Computed values

MnFeCo6B4 (Amm2) / PBEsol / formation energy referenced to the Fmm2 phases of MnCo3B2 and FeCo3B2: 1.330 meV per atom / Poisson's ratio νH in the Hill approximation: 0.303 / polycrystalline longitudinal elastic wave velocity vl: 7.192 km s⁻¹ / transverse acoustic velocity vT in polycrystalline form: 3.826 km s⁻¹ / θD from elastic constants: 623.0 K